First-principles data

Crystal & Space group & System & Method & Density of states within about 0.2 eV of the Fermi energy [states/eV per atom] \\
\hline
Al5 Ba1 Pd2 (010) surface & Immm, #71 & d_slab = 11.0 Å & r2SCAN meta-GGA & 0.404 \\